First-principles data

## ring opening of adsorbed cyclo[BBB] to adsorbed BBB on Ru(0001)
optB88-vdW//rev-vdW-DF2 results
remark: not checked against measurements
reaction energy (each species adsorbed separately): -0.90 eV